Calculated properties

When the Pt(111)/Sb₂O₃(100) interface is calculated with r2SCAN+rVV10 (remark: this method failed a lab check: a work of adhesion's change between two substrates), the interface separation energy is 0.990 J/m^2, the Wad (capped at 2γ_metal) is 0.993 J/m^2 and the Young contact angle θY is 122 degrees.
When a film of cubic GaP(110) on cubic CsBr(110) is calculated with r2SCAN+rVV10, the work of separation per unit area is 0.283 J/m^2, the d_min (film–substrate) is 2.52 Å and the interfacial dipole is 1.64 eV.
We ran r2SCAN+rVV10 on a film of hexagonal Ta₂AlC(0001) on hexagonal MoS₂(0001) (remark: this method failed a lab check: work of separation) and found that its work of separation per unit area is 2.36 J/m^2.
When a film of MAX-phase Ti₂AlN(0001) on D022 NbGa₃(112), coincidence cell 2 is calculated with r2SCAN+rVV10, the work of separation per unit area is 4.06 J/m^2, the d_min (film–substrate) is 2.58 Å and the contact potential difference is 0.564 eV.